Simulation summary

At the HSE06-D3(BJ)//r2SCAN+rVV10 level, the reaction Ge2H6(g) → GeH3* + GeH3* (dissociative adsorption; the two halves go to facing atoms of two dimer rows) at whichever two nearby dimer atoms give the lowest path (bare Ge and bare Ge) on adsorbate-free Ge(001)-(2×1) strained biaxially by −1.5% in the surface plane (in-plane supercell area 2.48 nm²) (remark: r2SCAN+rVV10 missed its lab check on barriers; a lower path may exist) shows an activation barrier (from the adsorbed state) of 0.53 eV, a transition-state energy (relative to the separated reactants) of -0.21 eV, a reverse barrier of 1.45 eV and an overall barrier (largest rise from any state to a later one) of 0.53 eV.
At the rev-vdW-DF2//r2SCAN+rVV10 level, the reaction GeH3* + H* → GeH2* + H2(g) (elimination from an adsorbed fragment; the group's H leaves with the other site's H) at two neighbouring atoms of a step's edge (Si-GeH3 and Si-H) on otherwise H-passivated Si(001)-2×1 surface with non-rebonded SB steps (in-plane supercell area 4.73 nm²) (remark: not checked against measurements) shows an activation barrier of 2.16 eV and a reverse barrier (from an intermediate) of 0.17 eV.
According to HSE06-D3(BJ)//r2SCAN+rVV10, the reaction Si2H6(g) → SiH3* + SiH3* (dissociative adsorption; SiH3 goes to the Si atom and SiH3 to the Ge atom) at the two atoms of one dimer (bare Si and bare Ge) on otherwise H-covered Si(001)-2×1 (2.36 nm² cell) (remark: r2SCAN+rVV10 missed its lab check on barriers) has an activation barrier (from the adsorbed state) of 0.57 eV, a transition-state energy (relative to the separated reactants) of -0.13 eV, a reverse barrier of 2.47 eV and an overall barrier (largest rise from any state to a later one) of 0.57 eV.
At the r2SCAN+rVV10 level, the reaction O-H* + Ru(acac)3 → O-Ru(acac)2* + Hacac (Ru(acac)3 = tris(acetylacetonato)ruthenium) on β-Si3N4(0001) with 6.0 × 10¹⁴ cm⁻² OH and 6.0 × 10¹⁴ cm⁻² NH (in-plane cell area 1.50 nm²) (remark: this method missed its lab check on barriers; a lower, reacted state exists; the saddle covers only part of the step; the slab has a lower form) shows an activation barrier (from the adsorbed state) of 1.03 eV.
According to ωB97M-V//r2SCAN+rVV10, the reaction O-H* + HfCp2Me2 → O-Hf(C5H5)Me2* + CpH (HfCp2Me2 = bis(cyclopentadienyl)dimethylhafnium) on methylated amorphous SiO2 with 2.8 Si-CH3/nm² and 1.4 OH/nm² (model of SiOCH) (in-plane cell area 1.45 nm²) (remark: r2SCAN+rVV10 missed its lab check on barriers; one patch of a glass that a learned potential made; the slab may have a lower form) has an activation barrier (from the adsorbed state) of 1.32 eV and a transition-state energy (relative to the separated reactants) of 0.49 eV.
According to HSE06-D3(BJ)//r2SCAN+rVV10, the reaction O-H* + SiMe3(NMe2) → O-SiMe3* + HNMe2 (first ligand exchange) on hydroxylated α-Al2O3(0001) with 15.3 bridging OH/nm² (in-plane supercell area 1.37 nm²) (remark: r2SCAN+rVV10 missed its lab check on barriers; a higher saddle may lie on the way; a lower path may exist; no saddle was found; the by-product is still bonded) has an activation barrier (from the adsorbed state) of 2.06 eV.
At the ωB97M-V//r2SCAN+rVV10 level, the etch step CF4(g) → CF3 (on 1 O) + F (on 1 Hf) (CF4 breaking its C-F bond) on unmodified (-111) face of monoclinic-phase HfO2 (1.31 nm² slab cell) (remark: not checked against measurements) shows an activation barrier (from the adsorbed state) of 2.27 eV, a transition-state energy (relative to the separated reactants) of 1.85 eV, a reverse barrier of 4.09 eV and an overall barrier (largest rise from any state to a later one) of 2.27 eV.
According to ωB97M-V//r2SCAN+rVV10, the reaction SiH2Cl2(g) → SiH2Cl* + Cl* (dissociative adsorption) at the two atoms of one dimer (bare Si and bare Si) on H-passivated Si0.75Ge0.25(001)-2×1, except at the reaction site, pseudomorphic to Si with −1.0% in-plane strain (in-plane supercell area 2.36 nm²) (remark: r2SCAN+rVV10 missed its lab check on barriers; one random arrangement of the alloy) has an activation barrier (from the adsorbed state) of 0.12 eV, a transition-state energy (relative to the separated reactants) of -0.41 eV, a reverse barrier of 2.09 eV and an overall barrier (largest rise from any state to a later one) of 0.12 eV.
At the optB88-vdW//r2SCAN+rVV10 level, the reaction HfCp(NMe2)3 → C11H22HfN3* + H* (by C-H scission; HfCp(NMe2)3 = (cyclopentadienyl)tris(dimethylamido)hafnium) at a full inhibitor layer of 1,3-dimethylimidazol-2-ylidene (bound by IMe → C5H7N2* + ½ H2; 3.4 per nm²), less one molecule per cell, on clean (110) facet of W (in-plane cell area 1.48 nm²) (remark: not checked against measurements; its electronic state is in doubt) shows an activation barrier (from the adsorbed state) of 0.63 eV.
At the r2SCAN+rVV10 level, the reaction SiMe2Cl2 → SiC2H6* + Cl* + Cl* (in which further bonds part too; SiMe2Cl2 = dichlorodimethylsilane) on clean (0001) facet of Ru (in-plane cell area 1.01 nm²) (remark: this method missed its lab check on barriers) shows an activation barrier (from the adsorbed state) of 0.49 eV and a transition-state energy (relative to the separated reactants) of -0.41 eV.
At the optB88-vdW//r2SCAN+rVV10 level, the reaction O-H* + SiMe3(NMe2) → O-SiMe3* + HNMe2 (SiMe3(NMe2) = (dimethylamino)trimethylsilane) on OH-terminated 4H-SiC(0001) (one OH per surface Si atom) (in-plane cell area 0.98 nm²) (remark: r2SCAN+rVV10 missed its lab check on barriers; a higher saddle may lie on the way; on the hexagonally stacked one of this polytype's two terraces) shows an activation barrier (from the adsorbed state) of 1.62 eV and a transition-state energy (relative to the separated reactants) of 0.85 eV.
At the r2SCAN+rVV10 level, the reaction SiH3CH3(g) → SiH2CH3* + H* (dissociative adsorption) at the two atoms of one dimer (bare Si and bare Si) on clean Si(001)-(2×1) with one As atom in the nearest equivalent top-layer site not bonded to the reaction site (in-plane supercell area 2.36 nm²) (remark: this method missed its lab check on barriers) shows an activation barrier (from the adsorbed state) of 0.25 eV, a transition-state energy (relative to the separated reactants) of -0.28 eV and a reverse barrier of 2.10 eV.
According to rev-vdW-DF2//r2SCAN+rVV10, the etch step HF(g) → F (on 3 Mo) + H (on 3 Mo) (HF breaking its H-F bond) on (110)-oriented molybdenum with a clean surface (1.12 nm² slab cell) (remark: not checked against measurements) has an activation barrier (from the adsorbed state) of 0.10 eV, a transition-state energy (relative to the separated reactants) of -0.21 eV and a reverse barrier of 1.76 eV.
At the rev-vdW-DF2//r2SCAN+rVV10 level, the reaction N-H* + HfCp(OMe)3 → N-Hf(OMe)3* + CpH (HfCp(OMe)3 = (cyclopentadienyl)trimethoxohafnium) on AlN(0001) with 75% of the surface Al atoms bearing NH2 and 25% bearing NH3 (in-plane cell area 1.00 nm²) (remark: r2SCAN+rVV10 missed its lab check on barriers; a lower path may exist; the polar slab has an unscreened field) shows an activation barrier (from the adsorbed state) of 1.85 eV and a transition-state energy (relative to the separated reactants) of 1.20 eV.
At the r2SCAN on r2SCAN+rVV10 geometries level, the reaction Ti-O + NH3 → Ti-NH2 + H-O of one molecule with one Ti-O bond in TiO2 glass (attack on the Ti of an TiO5 unit at one 1.92 Å bond chosen for a low saddle point, leaving O shared by 3 Ti at 105° and 114° to that bond) (remark: barely checked against measurements; a learned potential made the glass; other bonds change too; probably about 0.2 eV too low, to judge by coupled cluster on molecules; the search is unsure in glasses with a metal; includes the molecule's move from another atom, where it may react more easily; the attacked bond doesn't fully break) shows an activation barrier (from the molecule's lowest state beside the bond) of 1.17 eV.
At the r2SCAN+rVV10 level, the reaction SiH2Cl2(g) → SiHCl2* + H* (dissociative adsorption) at the two atoms of one dimer (bare Si and bare Si) on clean Si(001)-2×1 having a lone gallium atom in the subsurface position just under the site (in-plane supercell area 2.36 nm²) (remark: this method missed its lab check on barriers) shows an activation barrier (from the adsorbed state) of 0.17 eV, a transition-state energy (relative to the separated reactants) of -0.20 eV, a reverse barrier of 2.25 eV and an overall barrier (largest rise from any state to a later one) of 0.17 eV.
At the rev-vdW-DF2//r2SCAN+rVV10 level, the reaction [C2H3O2]* + MoOF4 → F* + [C2H3O2]MoOF3* at a full inhibitor layer of acetic acid (bound by AcOH → C2H3O2* + ½ H2; 5.6 per nm²) on clean (100) surface of TiN (in-plane cell area 1.78 nm²) (remark: not checked against measurements; its electronic state is in doubt; the adsorbed precursor is ionized, so this holds only at about one per cell) shows an activation barrier (from the adsorbed state) of 0.75 eV.
At the RPBE//r2SCAN+rVV10 level, the reaction NH3 → NH2* + H* (dissociative adsorption) on bare amorphous InGaZnO4 (1.16 nm² cell) (remark: r2SCAN+rVV10 missed its lab check on barriers; one patch of a glass that a learned potential made) shows an activation barrier (from the adsorbed state) of 0.90 eV, a transition-state energy (relative to the separated reactants) of -0.20 eV and a reverse barrier of 0.52 eV.